WC gives ordered Hf0.5Ti0.5Br3 (Fm-3m) (remark: not the ground state; doubtful: it includes the strain energy of another functional's geometry) a formation energy of -1.3 eV per atom.
DFT-r2SCAN gives BaNa2GeSSe3 (Cm) (-1% biaxial strain in the (001) plane) a hole effective mass m_h* harmonically averaged over directions of 1.027 m0, a strain energy E_s of 1.059 meV atom⁻¹ and an avg. in-plane stress (+ = tension) of -0.668 GPa.
rev-vdW-DF2 predicts that S (Pnnm) (+1.5% biaxial strain in the (001) plane) (remark: doubtful: the result may have an error that comes from the set-up or the analysis) has an electron band mass of 0.75 m0.
rev-vdW-DF2 gives Ca2Ir3As4 (P4mm) (+0.75% uniaxial strain along [001]) (remark: doubtful) a N(E) within ~0.2 eV of E_F of 0.405 states/eV per atom.